Calculated properties

Formula	System	Theory	Remark	O K-edge XAS peak cross-section (1st of 2 peaks) [Mb]	Cross section at the 2nd of 2 maxima in the O K-edge NEXAFS [Mb]
amorphous InGaZnO₄ quenched at 3 K/ps	O atom (neighbours Ga at 1.95 Å (which has 4 O), In at 2.16 Å (5 O), In at 2.25 Å (5 O), In at 2.34 Å (6 O)), melt-quench model no. 7, without defects, 1 eV smearing, energy calibration from the experimental ZnO peak position	r2SCAN with a full core hole	not checked against measurements; a learned potential made the glass	1.57	0.66